First-principles data

Li2TaNbO6 (R-3), under biaxial strain of +2% in the (0001) plane | PBE | a-axis lattice constant 5.313 Å | c-axis lattice parameter 13.66 Å | theoretical density 5.724 g cm⁻³ | average nearest-neighbour interatomic distance 2.016 Å | minimum first-shell distance around Ta 2.004 Å | maximum distance from Ta to its first-shell neighbors 2.004 Å
HfSnO4 (Cmmm) | PBEsol | a-axis lattice constant 6.785 Å | lattice constant b 6.835 Å | c-axis lattice parameter 3.199 Å | theoretical density 8.085 g cm⁻³ | average nearest-neighbour interatomic distance 2.072 Å | minimum first-shell distance around Hf 2.078 Å